Simulation summary

sederholmite (nickel(II) selenide); MACE-MPA-0 (machine-learned potential); formation energy from the elements -0.24 eV/atom; vs measured: NiSe (phase not stated): formation enthalpy -14.1 kcal/mol (298 K)
LiHgC12 in P6/mmm; PET-MAD-S 1.6 (machine-learned potential); formation energy from the elements -0.08 eV/atom
Cs2LiBiCl6 in P4/mmm; revPBE (remark: doubtful: it includes the strain energy of another functional's geometry); formation energy from the elements -1.49 eV/atom
gold dioxide (AuO$_{2}$) in No. 63; PBEsol (remark: doubtful: it includes the strain energy of another functional's geometry); formation energy from the elements 0.20 eV/atom
ordered Si$_{0.5}$Sn$_{0.5}$ in No. 216; PBEsol; formation energy from the elements 0.14 eV/atom
lead zirconium tin oxide (Pb$_{2}$ZrSnO$_{6}$) in No. 123; vdW-DF-cx (remark: doubtful: it includes the strain energy of another functional's geometry); formation energy from the elements -2.06 eV/atom
Ti$_{4}$CN$_{3}$ in No. 12; PET-OMat-S (machine-learned potential); formation energy from the elements -1.58 eV/atom
Ga$_{2}$Ge$_{2}$Se$_{2}$S$_{3}$ in No. 156; LDA; formation energy from the elements -0.45 eV/atom
cubic lanthanum gallate; RPBE+D3 (remark: doubtful: it includes the strain energy of another functional's geometry); formation energy from the elements -2.50 eV/atom
magnesium zinc oxide (Mg$_{4}$Zn$_{3}$O$_{7}$) in No. 166; PBEsol; formation energy from the elements -2.21 eV/atom
cesium copper oxide (CsCu$_{3}$O$_{2}$) in No. 164; PBE; formation energy from the elements -0.75 eV/atom
TaSi3C4 in P3m1; r2SCAN; formation energy from the elements -0.16 eV/atom
tin zinc oxide (Sn$_{2}$ZnO$_{3}$) in No. 129; rev-vdW-DF2; formation energy from the elements -1.35 eV/atom
MgCuO2 in P3m1, P3m1 order with 38% unlike pairs; MACE-MPA-0 (machine-learned potential); formation energy from the elements -1.66 eV/atom
thorium carbide (ThC$_{12}$) in No. 225; PET-OMat-S (machine-learned potential); formation energy from the elements 1.91 eV/atom
indium gallium aluminum nitride (In$_{2}$Ga$_{3}$AlN$_{6}$) in No. 6; PBE; formation energy from the elements -0.35 eV/atom